DFT results

Q: What does BEEF-vdW give for monoclinic ScTiAs2 (space group C2/m) (remark: doubtful: it includes the strain energy of another functional's geometry)?
A: The mixing energy relative to ScAs and TiAs in the P63/mmc structure is 38.52 meV atom⁻¹.